Calculated properties

[HSE06] zinc-blende silicon carbide, manganese incorporated on the silicon sublattice, 3C polytype, charge -1, spin 2, about Cs symmetry, nucleus: C with 3 Si at 1.82 to 1.86 Å and 1 Mn at 2.01 Å, 2.01 Å from the atom with the most spin, mean of 2 alike: carbon-13 contact hyperfine coupling = -9.98 MHz, dipolar ¹³C hyperfine coupling constant T (A∥ = a_iso + 2T) = -1.38 MHz, net spin within the atom's Voronoi cell = -0.029 electrons, integrated s spin density inside the atomic PAW sphere = -0.007 electrons, p-projected spin magnetization within the atom's PAW sphere = -0.040 electrons
[rev-vdW-DF2] the reaction Ta(N(CH3)2)5(g) + 2 SiH3N(CH3)2(g) → TaSi2(s) + 7 CH3NCH2(g) + 13/2 H2(g) (remark: this method missed its lab check, putting depositions too far uphill): ΔEel for the reaction = 8.20 eV, reaction Gibbs energy at 200 °C with all gaseous species at partial pressures of 1 bar = -0.18 eV, reaction Gibbs energy at 300 °C with all gaseous species at partial pressures of 1 bar = -1.64 eV, reaction Gibbs energy at 400 °C with all gaseous species at partial pressures of 1 bar = -3.11 eV
[B3LYP-D4/C-PCM with no outer waters] [Ti(NH3)(OH)4(H2O)] dissolved in water, geometry: distorted octahedral, multiplicity: 1: O–H bond length of the H with the most positive partial charge = 0.970 Å, ZPVE = 294.8 kJ/mol, ligancy of Ti = 6
[RPBE//rev-vdW-DF2] BH2Cl(a) → BHCl(a) + H(a) on the Mo(111) facet (remark: the barrier may be far too high, as the path may not begin at the reactant's lowest pose; a reactant or product has no intact minimum): forward activation barrier from the adsorbed reactant = 0.49 eV
[harmonic transition-state theory on rev-vdW-DF2] ZrF3* dissociation to ZrF2* + F* on the (110) face of Al-terminated D0₂₃ (ZrAl3-type) ZrAl3 (remark: this method missed its lab check on barriers): log10 k_fwd (s⁻¹) at 200 °C = 5.7, log10 k_fwd (s⁻¹) at 300 °C = 7.0, log10 k_fwd (s⁻¹) at 400 °C = 7.9, log10 kb (s⁻¹ per site, unit coverages) at 300 °C = 6.5
[r²SCAN ΔSCF] a-InGaZnO (In:Ga:Zn = 1:3:6), O atom (neighbours Zn at 1.91 Å (which has 4 O), Zn at 1.94 Å (4 O), In at 2.14 Å (5 O), In at 2.37 Å (4 O); 3.3 Å from the defect) at an O vacancy holding one H (charge -1; as H on metal; the missing O was bonded to 3 In and 1 Zn; nearest metals In at 2.1 Å, Zn at 2.3 Å, In at 2.4 Å, In at 2.4 Å and In at 3.1 Å) (remark: not checked against measurements; a learned potential made the glass; it may ionize in a larger cell; metals trap two of the electrons, and in HSE06 such forms are almost never as stable as charge +1; without the cell's charged background, about 0.2 eV higher per unit of positive charge): EB(O 1s) − ⟨EB(O 1s, defect-free film)⟩ = -0.86 eV
[r²SCAN molecular dynamics] α-quartz SiO2(0001) with 9.7 geminal silanols per nm², one impact of a neutral 25 eV Ar atom, at normal incidence, trajectory 1.53 Å from the outermost O and 1.77 Å from H lying 0.1 Å below the top, 0 K substrate, depths referenced to the uppermost host atom, positive downward, negative above it (remark: one trajectory, not a mean): instantaneous depth of the bombarding particle 1.2 fs into the trajectory = -2.97 Å, instantaneous depth of the bombarding particle 7.1 fs into the trajectory = -2.32 Å, instantaneous depth of the bombarding particle 13 fs into the trajectory = -1.68 Å, instantaneous depth of the bombarding particle 19 fs into the trajectory = -1.05 Å, instantaneous depth of the bombarding particle 25.3 fs into the trajectory = -0.44 Å, instantaneous depth of the bombarding particle 32.4 fs into the trajectory = 0.09 Å
[PBEsol] Mo diffusion along the coincident-site Rh(111)/Al2O3(0001) heterointerface (Al-terminated α-Al2O3), lattices matched 3:1 by surface cells, in-plane rotation 30°, Al2O3 lattice strained to fit by -2.2% and -2.2% (remark: the same calculation in r2SCAN missed its lab check; an idealized interface; the cell's two interfaces act on each other across the thin layer): segregation energy referenced to the solute's lowest-energy site in bulk Rh (negative values favor segregation) = -0.29 eV
[HSE06 on r²SCAN geometries] bulk SiGe (F-43m) in which Be substitutes for 6.25% of the Ge (N_Be = 1.5×10²¹ cm⁻³), chemically ordered alloy, periodic neutral impurities, r2SCAN lattice of the undoped host, spin-orbit coupling neglected (remark: not checked against measurements): conduction band energy at the L point with respect to the CBM in the pristine host = 0.426 eV, change from undoped to doped in the band-edge-referenced energy of the L conduction valley = 0.047 eV
[ωB97M-V/SMD//B3LYP-D4] the aqueous cleavage of the Ge-Ge bond of Ge(OH)2-Ge on an edge of a ten-atom cage cut from germanium and capped with H, as on a (100) face (a cluster model of germanium) by water, 3 further explicit waters, in pure water, direct path with no adduct (remark: this method missed its lab check): ΔG(separated reactants → reactant complex) at 25 °C = 8.2 kJ/mol, Gibbs energy with respect to the infinitely separated reactants of the intermediate with the bond cleaved and a new group attached to the centre at 25 °C = 123.2 kJ/mol, Gibbs free energy change from the isolated reactants to the second transition state (hydrogen transfer) at 25 °C = 125.5 kJ/mol, free energy of the product complex with respect to the isolated reactants at 25 °C = 23.7 kJ/mol
[r²SCAN ΔSCF] a-InGaZnO (In:Ga:Zn = 1:3:2), O atom (neighbours Zn at 1.98 Å (which has 5 O), In at 2.05 Å (5 O), In at 2.14 Å (6 O), In at 2.21 Å (6 O)), pristine structure from quench run 6 (remark: not checked against measurements; a learned potential made the glass): EB(O 1s) − ⟨EB(O 1s, defect-free film)⟩ = -0.19 eV
[ωB97M-V on a saddle from the learned potential OrbMol-v2] gas-phase protolysis MoHCp(CO)3 + HI → MoCpI(CO)3 + H2 (remark: not checked against measurements; DFT didn't confirm this saddle): electronic energy change from the separated reactants to the transition structure on the singlet potential energy surface = 106.5 kJ/mol
[HISS] Si dangling bond backed by N_2O, with added S, in the interface region of Si4O5N2 on a Si(001) substrate, within non-crystalline Si4O5N2, 4.1 Å from interface no. 1 (remark: one site in one model; a lower structure may be missing; the passivant also bonds to other atoms; its rebonding leaves an atom further out short of a bond; the same calculation in HSE06 missed its lab check): thermodynamic transition level ε(+1/-1) relative to the Si valence band maximum = 0.46 eV
[rev-vdW-DF2//r²SCAN+rVV10] bare (001) face of GaAs with the β-type centered (4×4) reconstruction, neutral O atom on As's site, cell cross-section 1.28 nm² parallel to the surface (remark: r2SCAN+rVV10 missed its lab check; includes a rearrangement of the surface): segregation energy from the eighth atomic layer to the fourth atomic layer (negative if favourable) = -0.74 eV
[DD-PBE0 on HSE06 geometries] MgO (Fm-3m), N on O's site next to Na on Mg's site, charge +1, spin 1/2, about Cs symmetry, nucleus: O with 1 N at 1.46 Å and 4 Mg at 2.01 to 2.26 Å, 1.46 Å from the atom with the most spin (remark: this charge is never the stable one): ¹⁷O Fermi contact term = -14.1 MHz, anisotropic ¹⁷O hyperfine coupling constant b (A∥ = a + 2b) = -21.3 MHz, e²qQ/h for ¹⁷O = -13.6 MHz, net spin within the atom's Voronoi cell = 0.101 electrons
[r²SCAN] Co atom inserted into amorphous Zr2Al2O7, charge state +1, ground-state site in each structural model, averaged over models (remark: this method missed its lab check; a learned potential made the glass): nearest-neighbor distance of Co = 2.00 Å
[transition-state theory on RPBE with r²SCAN+rVV10's prefactor] lone aluminum adatom at a B step on Al(111) whose edge has tantalum in every second site (remark: the same calculation in r2SCAN+rVV10 missed its lab check on barriers; the added element's arrangement is assumed; only a scale, as the barrier is under 3 kT): terrace hopping rate per path at 25 °C = 1.9e+12 s⁻¹, terrace hopping rate per path at 100 °C = 2.1e+12 s⁻¹, terrace hopping rate per path at 250 °C = 2.2e+12 s⁻¹, terrace hopping rate per path at 400 °C = 2.3e+12 s⁻¹
[r²SCAN on r²SCAN+rVV10 geometries] amorphous Zn2SiO4, reaction Si-O + NH3 → Si-NH2 + H-O of one molecule with one Si-O bond, at one 1.64 Å bond picked as typical, with the attacked Si bonded to 4 O, and the leaving O to 1 Si and 2 Zn at angles of 121° and 125° to the bond (remark: the same calculation in r2SCAN+rVV10 missed its lab check on reaction energies; a learned potential made the glass; other bonds change too; the search is unsure in glasses with a metal): product-state energy with the free molecule plus empty glass as the zero of energy (negative = more stable) = 1.51 eV
[PBEsol ΔSCF on r²SCAN+rVV10 geometries] surface-fluorinated monoclinic HfO2(001) bearing 7.6 bridging fluorine atoms per square nanometer, surface O atom (bonded to 2 Hf, and to Mo of the adsorbate; 0.1 Å above the adsorbate-free surface's top heavy atom) beside reacted MoF6 (split into F5Mo (on Hf and O) and F (on Hf)), coverage = 0.95/nm2 (remark: its lab check passed, but had no case like this; one of several forms of this termination; the surface is metastable, as it has a lower form; other products may be lower): O 1s BE (vs. E_vac of the adsorbate-free surface, one-point calibration to experiment) = 537.90 eV, O 1s binding energy shift relative to the substrate peak = 1.38 eV
[CCSD(T)//ωB97X-D3(BJ)] gas-phase dissociative ionization e⁻ + AlMe(dmae) → Al(dmae) + CH3⁺ + 2 e⁻, dmae: 2-dimethylaminoethoxo (remark: not checked against measurements): thermochemical reaction threshold ΔE(0 K) = 11.62 eV
[HSE06 on r²SCAN+rVV10 geometries] anti-aligned GeI2 bilayer in the AbC AcB registry, stacking written from the bottom layer up, anion sites capitalized (remark: not checked against measurements): ΔV (electrostatic potential averaged over atomic sites, top layer − bottom layer) = 5.9 mV
[HSE06 on r²SCAN geometries] bulk BAs (F-43m) in which Cd substitutes for 6.25% of the B (N_Cd = 2.3×10²¹ cm⁻³), neutral dopants in a periodic supercell, undoped r2SCAN lattice parameters, without SOC (remark: not checked against measurements): computed undoped host band gap = 1.820 eV
[r²SCAN on HSE06 geometries] wurtzite AlN (P63mc), Ca on Al's site next to O on N's site, charge +1, spin 1/2, about C1 symmetry, nucleus: Al with 4 N at 1.85 to 1.90 Å, 1.9 Å from the atom with the most spin (remark: the isotropic part lacks core polarization): a_iso(²⁷Al) = -26.4 MHz, ²⁷Al anisotropic hyperfine constant b (A∥ = a + 2b) = 0.56 MHz
[B2GP-PLYP-D3(BJ)//ωB97X-D3(BJ)] gas-phase ion-pair formation e⁻ + ScH(NMe2)2 → ScH(NMe2)⁻ + NMe2⁺ (rearranged) + e⁻ (remark: not checked against measurements): thermochemical reaction threshold ΔE(0 K) = 9.06 eV